Calculated properties

compound & space group & method & energy of mixing from TiO2 and SnO2 in the P42/mnm structure [meV/atom] \\
\hline
TiSnO$_{4}$ & I4$_{1}$md, tetragonal & PET-MAD-S 1.6 (machine-learned potential) & 37.22 \\
TiSn$_{3}$O$_{8}$ & Immm, orthorhombic & HSE & 24.56 \\